Simulation summary

Task: estimate the LAK on r²SCAN geometries result for an O atom (bonded to 1 Ga and 2 Zn at 1.83 to 2.02 Å) in amorphous InGaZnO4 (cooled at 3 K/ps) (defect-free, quenched sample 7) (remark: such values missed their lab check; a learned potential made the glass).
Answer: ¹⁷O QCC (C_Q) 3.41 MHz